{"formula": "Ba₃Pb₅", "sg": "Cmcm", "case": "r2SCAN structure, axes b < a < c", "xc": "LAK + Boltzmann transport with a constant mean free path", "remark": "the same calculation in r2SCAN missed its lab check", "apparent carrier density 1/(e·abs(⟨RH⟩)) at 295 K [×10²² cm⁻³]": 4.14, "ratio of Hall mobility to mean free path (in nm) at 295 K [cm²/Vs]": 0.390}
{"formula": "alpha-La", "case": "r2SCAN structure", "xc": "r2SCAN + spin-orbit coupling + Boltzmann transport with a constant mean free path", "remark": "the same calculation in r2SCAN missed its lab check; the structure isn't fully relaxed; the lattice has imaginary phonons at 295 K in one or more functionals", "apparent carrier density 1/(e·abs(⟨RH⟩)) at 295 K [×10²² cm⁻³]": 2.09, "ratio of Hall mobility to mean free path (in nm) at 295 K [cm²/Vs]": 2.31}
{"formula": "ZrTi2Ga4", "sg": "I4/mmm", "case": "r2SCAN structure", "xc": "PBEsol + Boltzmann transport with a constant mean free path", "remark": "the same calculation in r2SCAN missed its lab check; so anisotropic that a polycrystal's value can lie far from the mean", "apparent carrier density 1/(e·abs(⟨RH⟩)) at 295 K [×10²² cm⁻³]": 2.45, "ratio of Hall mobility to mean free path (in nm) at 295 K [cm²/Vs]": 1.93}
{"formula": "NaTl-type LiZn", "sg": "Fd-3m", "case": "r2SCAN structure", "xc": "r2SCAN + Boltzmann transport with a constant mean free path", "remark": "this method missed its lab check", "apparent carrier density 1/(e·abs(⟨RH⟩)) at 295 K [×10²² cm⁻³]": 12.3, "ratio of Hall mobility to mean free path (in nm) at 295 K [cm²/Vs]": 0.600}
{"formula": "LuAu₄", "sg": "I4/m", "case": "r2SCAN structure", "xc": "PBEsol + Boltzmann transport with a constant mean free path", "remark": "the same calculation in r2SCAN missed its lab check", "apparent carrier density 1/(e·abs(⟨RH⟩)) at 295 K [×10²² cm⁻³]": 2.69, "ratio of Hall mobility to mean free path (in nm) at 295 K [cm²/Vs]": 1.43}
{"formula": "ScIr3B", "sg": "Pm-3m", "case": "r2SCAN structure", "xc": "r2SCAN + Boltzmann transport with a constant mean free path", "remark": "this method missed its lab check", "apparent carrier density 1/(e·abs(⟨RH⟩)) at 295 K [×10²² cm⁻³]": 16.6, "ratio of Hall mobility to mean free path (in nm) at 295 K [cm²/Vs]": 0.268}
{"formula": "hcp Zn", "sg": "P6₃/mmc", "case": "r2SCAN structure", "xc": "LAK + Boltzmann transport with a constant mean free path", "remark": "the same calculation in r2SCAN missed its lab check", "apparent carrier density 1/(e·abs(⟨RH⟩)) at 295 K [×10²² cm⁻³]": 3.93, "ratio of Hall mobility to mean free path (in nm) at 295 K [cm²/Vs]": 1.62}
{"formula": "LaPd2In", "sg": "P63/mmc", "case": "r2SCAN structure", "xc": "r2SCAN + Boltzmann transport with a constant mean free path", "remark": "this method missed its lab check", "apparent carrier density 1/(e·abs(⟨RH⟩)) at 295 K [×10²² cm⁻³]": 2.41, "ratio of Hall mobility to mean free path (in nm) at 295 K [cm²/Vs]": 1.83}